Computed values

| crystal | symmetry | theory | energy separation ΔE to the next valence band [eV] |
|---|---|---|---|
| SrCsH$_2$F | P4/mmm | r²SCAN | 0.00 |